We ran hybrid DFT (HSE06) on NaAuCo2O4 (C2/m) (remark: doubtful: the cell and its end members may not have kept one structure) and found that its energy of mixing from AuCoO2 and NaCoO2 in the P63/mmc structure is 84.98 meV/atom.